added fluorine atom in amorphous W$_{4}$N, in one cell, at the highest saddle of the easiest endless path, with nearby atoms W 2.03, W 2.11, W 2.12, W 2.58 Å away, without zero-point energy by PBEsol on rescaled r2SCAN geometries (remark: not checked against measurements; a cell of the glass isn't fully settled; the settled glass's own saddles weren't calculated, which makes the barrier unsure; for H in metallic glasses such barriers are mostly above the measured ones; a learned potential made the glass) -> per-atom activation energy of the permeation coefficient with F$_{2}$ gas as the reference state 0.10 eV, activation energy for diffusion 2.63 eV
added fluorine atom in amorphous Hf$_{41}$Si$_{11}$N$_{48}$, in one cell, at the highest saddle of the easiest endless path, with nearby atoms Si 1.79, Hf 2.09, N 2.66 Å away, without zero-point energy by PBEsol on rescaled r2SCAN geometries (remark: not checked against measurements; for H in metallic glasses such barriers are mostly above the measured ones; a learned potential made the glass) -> per-atom activation energy of the permeation coefficient with F$_{2}$ gas as the reference state -2.27 eV, activation energy for diffusion 3.15 eV
added argon atom in amorphous TiSi, in one cell, at the highest saddle of the easiest endless path, with nearby atoms Ti 2.28, Ti 2.30, Ti 2.79 Å away, without zero-point energy by PBEsol on rescaled r2SCAN geometries (remark: not checked against measurements; for H in metallic glasses such barriers are mostly above the measured ones; a learned potential made the glass) -> permeation barrier per Ar atom with respect to Ar gas 6.99 eV
added bromine atom in amorphous TiSi, in one cell, at the highest saddle of the easiest endless path, with nearby atoms Ti 2.42, Ti 2.52, Ti 2.55, Si 2.56, Ti 2.56, Si 2.77, Ti 2.77 Å away, without zero-point energy by r2SCAN (remark: not checked against measurements; an unconverged hop may be higher; the chain of hops may not join up in DFT; for H in metallic glasses such barriers are mostly above the measured ones; a learned potential made the glass) -> per-atom activation energy of the permeation coefficient with Br$_{2}$ gas as the reference state 2.97 eV
an extra C atom in amorphous Ti47N33O20, in one cell, at the highest saddle of the easiest endless path, with nearby atoms N 1.89, Ti 2.02, N 2.04, Ti 2.08, Ti 2.16, Ti 2.22, Ti 2.58 Å away, without zero-point energy by RPBE on rescaled r2SCAN geometries (remark: not checked against measurements; an unconverged hop may be higher; for H in metallic glasses such barriers are mostly above the measured ones; a learned potential made the glass) -> activation energy for permeation per atom, referenced to carbon in diamond 3.67 eV
added nitrogen atom in amorphous Ta$_{75}$Si$_{25}$, mean over cells, without zero-point energy by RPBE on rescaled r2SCAN geometries (remark: not checked against measurements; for H in metallic glasses such barriers are mostly above the measured ones; a learned potential made the glass) -> per-atom activation energy of the permeation coefficient with N$_{2}$ gas as the reference state -0.04 eV
added carbon atom in amorphous Ru$_{80}$P$_{20}$, in one cell, at the highest saddle of the easiest endless path, with nearby atoms Ru 1.87, Ru 1.91, Ru 2.09, Ru 2.16, Ru 2.26, Ru 2.36 Å away, without zero-point energy by r2SCAN (remark: not checked against measurements; for H in metallic glasses such barriers are mostly above the measured ones; a learned potential made the glass) -> activation energy for permeation per atom, referenced to carbon in diamond 1.86 eV, activation energy for diffusion 1.49 eV
added fluorine atom in amorphous Ir$_{45}$Ta$_{55}$, mean over cells, without zero-point energy by r2SCAN (remark: not checked against measurements; the search's rougher settings may have chosen the wrong site or path; an unconverged hop may be higher; for H in metallic glasses such barriers are mostly above the measured ones; a learned potential made the glass) -> per-atom activation energy of the permeation coefficient with F$_{2}$ gas as the reference state -0.54 eV